DFT results

Within rev-vdW-DF2, a nanosheet of Ga₂TeSe [P6₃mc] (2 layers) (remark: doubtful) is found to have an ionisation energy of 5.67 eV. Within PBE0@PBE, In₅GaAl₄As₂Sb₈ [C2] is found to have a calculated VBM–CBM gap of 1.38 eV.